Computed values

| compound | system | functional | remark | result |
|---|---|---|---|---|
| Si(001)/Si4O5N2 system | Si dangling bond (backed by three Si, a model of the Pb1 centre) with Al in place of the Si near the interface, 1.1 Å deep in Si, measured from interface 2 | HISS | one site in one model; the same calculation in HSE06 missed its lab check | transition level above valence band of Si (+2/0) 0.57 eV |
| a Si vacancy near the interface of Si2N2O on Si(001) | 3.5 Å into the Si from interface 1, at a site bonded to 4 Si | TASK | one site in one model; one charge is only metastable; a broken-symmetry spin state; the same calculation in HSE06 missed its lab check | transition level above valence band of Si (+1/0) -0.21 eV |